Simulation summary

r²SCAN on r²SCAN+rVV10 geometries predicts that the reaction Si-N + NH3 → Si-NH2 + H-N of one molecule with one Si-N bond in amorphous Si2N2O (at one 1.69 Å bond picked as typical, with the attacked Si bonded to 1 O and 3 N, and the leaving N to 3 Si at angles of 90° and 156° to the bond) (remark: the same calculation in r2SCAN+rVV10 missed its lab check on reaction energies; a learned potential made the glass; other bonds change too; the attacked bond doesn't fully break) has a reaction energy ΔE referenced to the isolated molecule and the bare glass, negative if favorable of 1.89 eV. optB88-vdW//rev-vdW-DF2 predicts that the reaction Mo(NH3)(PF3)* → Mo(PF3)* + NH3* on Mo/N-terminated β-Mo2N(001) (remark: this method puts whole depositions too far uphill; the program warned about an electronic state) has a surface reaction energy ΔE, each adsorbate in its own cell of -0.05 eV. RPBE//r²SCAN+rVV10 gives the etch step *RuOCl + *Cl → RuOCl2(g) (the Ru is an adatom, and takes Cl from the terrace) on Ru(0001) with 6.0×10¹⁴ Cl/cm² on its terrace (1.01 nm² cell) (remark: not checked against measurements) an energy of reaction to the adsorbed products, desorption energy not included of -0.04 eV. r²SCAN+rVV10 gives the reaction C2H5* + H* → C2H6(g) (recombinative desorption) at an adatom and the nearest rest atom (N-C2H5 and Ga-H) on otherwise H-covered GaN(0001)-2×2 with N adatoms (1.05 nm² cell) (remark: not checked against measurements; the reference surface relaxed to a lower form) a reaction energy ΔEr to the isolated products of 2.20 eV, an E_rxn, adsorbed final state, no desorption of 1.73 eV and a desorption energy of the volatile product of 0.46 eV. r²SCAN+rVV10//rev-vdW-DF2 predicts that the reaction (MeCp)* → cyclo[C(CH2)CHCHCHCH]* + H* on Rh(211) (remark: not checked against measurements; the slab's lower magnetic state isn't used) has a surface reaction energy ΔE, each adsorbate in its own cell of -0.43 eV. rev-vdW-DF2 on r²SCAN+rVV10 geometries gives the reaction In-O + H2O → In-OH + H-O of one molecule with one In-O bond in amorphous In2O3 (lowest found in a search over such bonds) (remark: the same calculation in r2SCAN+rVV10 missed its lab check on reaction energies; a learned potential made the glass; the search is unsure in glasses with a metal; the attacked bond doesn't fully break) a reaction energy ΔE referenced to the isolated molecule and the bare glass, negative if favorable of -0.27 eV. optB88-vdW//rev-vdW-DF2 gives the bond scission of adsorbed SiH₃SiH₂SiH₂ that gives SiH₃SiH₂* and SiH₂* on the Si-terminated (111) surface of CoSi₂ (remark: not checked against measurements; a pose with a barely broken bond is lower; a bond is so stretched that an adsorbate may be little more than its pieces) a surface reaction energy ΔE, each adsorbate in its own cell of -0.76 eV. RPBE//rev-vdW-DF2 predicts that the reaction H2* → 2 H* on Al/Ni-terminated NiAl(110) precovered with 7.5 Cl per nm² (0.94 nm² cell) (remark: not checked against measurements) has a surface reaction energy ΔE, each adsorbate in its own cell of -0.46 eV. r²SCAN+rVV10//rev-vdW-DF2 predicts that the reaction Al(acac)(CH3)2* → Al(CH3)2* + acac* on Mo(111) (acac: acetylacetonate) (remark: this method puts whole depositions too far uphill) has a surface reaction energy ΔE, each adsorbate in its own cell of -0.47 eV. optB88-vdW//rev-vdW-DF2 gives the reaction CNH* → NH* + C* on the Si-terminated tetragonal MoSi₂(112) surface (remark: not checked against measurements; the surface itself rearranges) a surface reaction energy ΔE, each adsorbate in its own cell of -0.34 eV. optB88-vdW//rev-vdW-DF2 predicts that BO* + * → B* + O* on Si-terminated tetragonal WSi₂(112), with * a surface site (remark: not checked against measurements; an adsorbed atom has sunk below the surface; the surface itself rearranges) has a surface reaction energy ΔE, each adsorbate in its own cell of 0.28 eV. optB88-vdW//r²SCAN+rVV10 predicts that the reaction SiMe3(NMe2) → SiMe3* + NMe2* (opening one of the surface's Si-O bonds; SiMe3(NMe2) = (dimethylamino)trimethylsilane) on α-cristobalite SiO₂(101) surface with 4.9 Si-H groups per nm² (1.63 nm² cell) (remark: not checked against measurements) has a reaction energy to the adsorbed products, relative to the separated reactants of 0.70 eV. optB88-vdW//r²SCAN+rVV10 predicts that the reaction O-H* + HfI4 → O-HfI3* + HI on amorphous WO3 with 4.1 OH per nm² (a model of tungsten's native oxide) (1.46 nm² cell) (remark: not checked against measurements; one patch of a glass that a learned potential made) has a reaction energy to the adsorbed products, relative to the separated reactants of -1.35 eV, a reaction energy from the separated reactants to the separated products of -0.90 eV and a ΔE_des (gaseous product) of 0.45 eV. r²SCAN+rVV10 gives the reaction [C2H3O2]* + HfI4 → I* + [C2H3O2]HfI3* at a full inhibitor layer of acetic acid (bound by AcOH → C2H3O2* + ½ H2; 6.7 per nm²) on bare Cu(111) slab (1.48 nm² cell) (remark: not checked against measurements; a product has no bond to the surface, and might desorb) a reaction energy to the adsorbed products, relative to the separated reactants of -1.72 eV. r²SCAN+rVV10 predicts that the reaction Hf(NO3)4 → Hf(NO3)3* + NO3* on amorphous HfO2 with 6.7 OH per nm² (1.19 nm² cell) (remark: not checked against measurements; one patch of a glass that a learned potential made) has a reaction energy to the adsorbed products, relative to the separated reactants of -2.81 eV. r²SCAN on r²SCAN+rVV10 geometries gives the reaction Ti-O + NH3 → Ti-NH2 + H-O of one molecule with one Ti-O bond in amorphous TiO₂ network (at one 1.82 Å bond picked as typical, with the attacked Ti bonded to 5 O, and the leaving O to 2 Ti at an angle of 146° to the bond) (remark: the same calculation in r2SCAN+rVV10 missed its lab check on reaction energies; a learned potential made the glass; other bonds change too; the search is unsure in glasses with a metal; the attacked bond doesn't fully break) a reaction energy ΔE referenced to the isolated molecule and the bare glass, negative if favorable of 1.74 eV. rev-vdW-DF2//r²SCAN+rVV10 predicts that the reaction O-H* + O-SiHCl2* → (O)2SiHCl* + HCl (later ligand exchange; following O-H* + SiHCl3 → O-SiHCl2* + HCl; the grafted Si is bonded to one O of the surface) on amorphous InGaZnO4 with 6.9 OH per nm² (1.16 nm² cell) (remark: not checked against measurements; may be largely strain; one patch of a glass that a learned potential made) has a reaction energy ΔEr to the isolated products of 0.24 eV, an E_rxn, adsorbed final state, no desorption of -0.20 eV and a desorption energy of the volatile product of 0.44 eV. optB88-vdW//rev-vdW-DF2 gives the reaction CCN* → C2* + N* on Al-terminated θ-CuAl2(001) (remark: not checked against measurements) a surface reaction energy ΔE, each adsorbate in its own cell of -0.25 eV. r²SCAN+rVV10//rev-vdW-DF2 gives the reaction TaCp(NH)(CO)2* → TaCp(NH)(CO)* + CO* on N-terminated ε-TaN(10-11) (remark: this method puts whole depositions too far uphill) a surface reaction energy ΔE, each adsorbate in its own cell of -0.08 eV. RPBE//rev-vdW-DF2 predicts that the reaction CNH* → CN* + H* on Hf/N-terminated HfN(100) (remark: not checked against measurements; the program warned about an electronic state) has a surface reaction energy ΔE, each adsorbate in its own cell of -1.03 eV. rev-vdW-DF2 predicts that the reaction C2H5* + O* → CH3CH* + OH* on Ni(111) (remark: not checked against measurements) has a surface reaction energy ΔE, each adsorbate in its own cell of -0.05 eV. r²SCAN+rVV10 gives the reaction N-H* + MoCl5 → N-MoCl4* + HCl at a full inhibitor layer of CF3C2H4SH (bound by CF3C2H4SH + NH2* → C3H4SF3* + NH3; 3.4 per nm²), less one molecule per cell, on a-Si₃N₄ with 4.3 NH₂/nm² and 4.3 NH/nm² (1.16 nm² cell) (remark: not checked against measurements; its edge-sharing tetrahedra may be unusually reactive; one patch of a glass that a learned potential made; the reference layer relaxed to a lower form; the slab has a lower form) a reaction energy from the separated reactants to the separated products of -0.03 eV. r²SCAN+rVV10 gives the reaction Hf(MeCp)2Me(OMe) → Hf(MeCp)2(OMe)* + Me* (Hf(MeCp)2Me(OMe) = methoxo(methyl)bis(methylcyclopentadienyl)hafnium) at a full inhibitor layer of 3-hexyne (bound by hexyne → C6H9* + ½ H2; 3.4 per nm²) on bare W(110) slab (1.48 nm² cell) (remark: not checked against measurements; a product has no bond to the surface, and might desorb) a reaction energy to the adsorbed products, relative to the separated reactants of 0.57 eV. optB88-vdW//r²SCAN+rVV10 predicts that the reaction Ru(EtCp)2 → C14H17Ru* + H* (by C-H scission, on the surface's metal atoms; Ru(EtCp)2 = bis(ethylcyclopentadienyl)ruthenium) at a full inhibitor layer of acetylacetone (enol) (bound by Hacac → C5H7O2* + ½ H2; 3.4 per nm²), less one molecule per cell, on bare TiN(100) slab (1.78 nm² cell) (remark: not checked against measurements; a product has no bond to the surface, and might desorb) has a reaction energy to the adsorbed products, relative to the separated reactants of 0.79 eV. RPBE//rev-vdW-DF2 predicts that the step from NH₃* + Br* to NH₂* + HBr* on the C49-TiSi₂(021) slab terminated by silicon (axes chosen so that b > c > a) (remark: not checked against measurements) has a surface reaction energy ΔE, each adsorbate in its own cell of 0.55 eV. RPBE//r²SCAN+rVV10 gives the reaction Cl* + H* → HCl(g) (recombinative desorption) at the two atoms of one dimer (Si-Cl and Si-H) on otherwise H-covered Si(001)-2×1, strained by −3.0% in its plane (2.22 nm² cell) (remark: not checked against measurements) a reaction energy ΔEr to the isolated products of 2.44 eV, an E_rxn, adsorbed final state, no desorption of 2.49 eV and a desorption energy of the volatile product of -0.05 eV. RPBE//rev-vdW-DF2 predicts that loss of one H atom from adsorbed CNH to the surface, forming CN* and H*, on Al-terminated Al₃Ti(110) (remark: not checked against measurements) has a surface reaction energy ΔE, each adsorbate in its own cell of 0.11 eV. optB88-vdW//r²SCAN+rVV10 gives the reaction [C4H9O3P]H* + HfCl4 → [C4H9O3P]HfCl3* + HCl at a full inhibitor layer of butylphosphonic acid (bound by BuPO3H2 + OH* → PC4H10O3* + H2O; 5.4 per nm²), less one molecule per cell, on non-crystalline Al₂O₃ with 7.2 surface OH groups per square nanometer (1.11 nm² cell) (remark: not checked against measurements; a chelated product may be lower; one patch of a glass that a learned potential made; the reference layer relaxed to a lower form; the slab has a lower form) a reaction energy to the adsorbed products, relative to the separated reactants of -0.44 eV and a reaction energy from the separated reactants to the separated products of -0.32 eV. optB88-vdW//rev-vdW-DF2 predicts that loss of one Cl atom from adsorbed AlClF to the surface, forming AlF* and Cl*, on Al-terminated RuAl(100) (remark: this method puts whole depositions too far uphill) has a surface reaction energy ΔE, each adsorbate in its own cell of 0.23 eV. RPBE//rev-vdW-DF2 predicts that the reaction Ir(cod)(Cp)* → Ir(cod)* + (Cp)* on Ir(111) (cod: 1,5-cyclooctadiene) (remark: this method puts whole depositions too far uphill) has a surface reaction energy ΔE, each adsorbate in its own cell of -2.21 eV. r²SCAN+rVV10//rev-vdW-DF2 predicts that the reaction SiHOH* → SiOH* + H* on Si-terminated Mo3Si(110) (remark: not checked against measurements) has a surface reaction energy ΔE, each adsorbate in its own cell of 0.29 eV. optB88-vdW//rev-vdW-DF2 predicts that CHCHO(a) → HCO(a) + CH(a) on the cobalt (0001) surface (remark: not checked against measurements) has a surface reaction energy ΔE, each adsorbate in its own cell of 0.25 eV.